First-principles data

crystal  system  method  remark  result
α-cristobalite SiO2(101) with 4.9 single Si-OH groups per nm²  reaction O-Hf(NEtMe)3* + OH → O-Hf(NEtMe)2(OH)* + NEtMe (ligand's substitution by a radical; following O-H* + Hf(NEtMe)4 → O-Hf(NEtMe)3* + HNEtMe; the grafted Hf is bonded to one O and one OH of the surface), A = 1.63 nm² per surface cell  r²SCAN+rVV10  -  difference in zero-point energy between the separated products and the separated reactants (products minus reactants) 0.00 eV
structurally amorphous OsAl  melt-quenched, static structure  LDA + Kubo-Greenwood on PBEsol geometries  the same calculation in r2SCAN missed its lab check on glasses; a learned potential made the glass  electrical resistivity in the T → 0 limit 221 uOhm cm
amorphous indium gallium zinc oxide with an atomic ratio of In:Ga:Zn = 1:3:2  Ga atom (neighbours O at 1.85, 1.95, 2.05 and 2.07 Å; H at 1.55 Å; nearest metal Ga at 3.06 Å; 1.55 Å from the defect) at interstitial H (charge -1; as H on metal; nearest metals Ga at 1.5 Å, Zn at 2.6 Å, Ga at 3.0 Å, Ga at 3.0 Å and Ga at 3.1 Å)  HSE06 ΔSCF on r²SCAN geometries  not checked against measurements; a learned potential made the glass; usually not the lowest form at this charge; without the cell's charged background, about 0.2 eV higher per unit of positive charge  Ga 2p chemical shift in binding energy, referenced to the average of all Ga sites in the defect-free film -0.39 eV
MeOH adsorbed on Si(100)-(2×1), with one NH2 and one H on each dimer, and every NH2 on the same side of the row  adsorbed without dissociation, 0.85/nm²  RPBE-D3//r²SCAN+rVV10  not checked against measurements  E_ads (negative for stable adsorption) -0.53 eV
Al0.67Sc0.33N (wurtzite), Mg content 4.17% and Si content 4.17% of cation sites  no applied stress, one SQS realization with cell contents Al28Sc16Si2Mg2N48  r²SCAN+rVV10  -  density ρ 3.374 g/cm³; effective IR-active phonon frequency for E ⊥ c 608 cm⁻¹; effective polar phonon frequency along c 495 cm⁻¹
Si-Si bond cleavage in SiH(SiH3)2-SiH3 (a cluster model of silicon) by HF in aqueous solution  extra explicit H2O: 3, etchant: 1 mol/L, pathway: direct, no adduct  ωB97M-V/SMD//B3LYP-D4  this method missed its lab check  gas-phase electronic term ΔE‡_gas of the Gibbs energy of activation at 25 °C 124.2 kJ mol⁻¹; solvation part of ΔG_act (continuum model, T = 25 °C) -43.3 kJ mol⁻¹; ΔZPE term of the free-energy barrier ΔG‡ at 25 °C -7.8 kJ mol⁻¹; thermal enthalpy correction to ΔG‡ (excluding ZPE) at 25 °C 4.0 kJ mol⁻¹; −TΔS contribution to ΔG‡ at 25 °C 42.1 kJ mol⁻¹
tetragonal P42/nmc ZrO2 with Sn substituting 37.5% of the cations  no applied stress, one SQS realization with cell contents Zr20Sn12O64  HSE06 on r²SCAN+rVV10 geometries  not checked against measurements  calculated energy gap (counting any defect levels) 4.94 eV
amorphous Al2O3 film on amorphous In3GaZn2O8  Zn atom (bonded to 4 O at 1.93 to 2.01 Å; 7.3 Å into the amorphous In3GaZn2O8 from the interface) in a stack  PBEsol ΔSCF on HSE06 geometries  atoms' shifts narrowly missed their lab check; one small model of the interface  Zn 2p BE shift (reference: mean peak position inside the amorphous In3GaZn2O8 film) -0.10 eV; initial-state Zn 2p CLS (vs. a-In3GaZn2O8 interior average) 0.01 eV; core-hole screening contribution to the Zn 2p shift with respect to the average line in the interior of the amorphous In3GaZn2O8 -0.11 eV
gas-phase dissociative ionization e⁻ + GaMe2(NiPr2) → GaMe2⁺ + NiPr2 + 2 e⁻  -  PBE0-D3(BJ)//ωB97X-D3(BJ)  not checked against measurements  thermochemical threshold at 0 K 9.10 eV
β-Si3N4(0001) with 6.0 NH2 and 6.0 NH per nm²  reaction N-H* + HfCp(NMe2)3 → N-Hf(C5H5)(NMe2)2* + HNMe2 (first ligand exchange), 1.50 nm² cell  r²SCAN+rVV10  -  ZPE correction to the activation barrier, relative to the adsorbed state -0.10 eV; ZPE contribution to the saddle-point energy relative to the separated reactants -0.06 eV; zero-point energy correction to the adsorption energy before reaction 0.04 eV; difference in zero-point energy between the separated products and the separated reactants (products minus reactants) 0.00 eV
gas-phase reaction Si(CH2SiMe3)F3 → SiF3 + CH2SiMe3  -  CCSD(T)//PBE0-D3(BJ)  -  bond dissociation enthalpy at 298 K 429.5 kJ mol⁻¹
4H-polytype SiC(11-20) covered by H  reaction SiHCl(g) + H* → SiH2Cl* (insertion in a surface bond) at a surface Si atom, A = 1.07 nm² per surface cell  r²SCAN+rVV10  -  Si–Si distance for the bond formed in the reaction, in the product 2.37 Å; Si-H internuclear distance across the new bond in the optimized product structure 1.48 Å